First-principles data

Formula & Case & Method & Remark & S 3p weight in the excess-electron MO of the relaxed anion [%] & Mo 4d weight in the excess-electron MO of the relaxed anion [%] & Added-electron orbital character not attributable to occupied free-atom shells (geometry-optimized anion) [%] & RMS radius of the excess-electron orbital in the relaxed anion [angstrom] \\
\hline
gaseous MoSF & name: fluorosulfidomolybdenum & ωB97M-V//ωB97X-D3(BJ) & a ground state's spin is unsure & 47 & 44 & 5 & 1.9 \\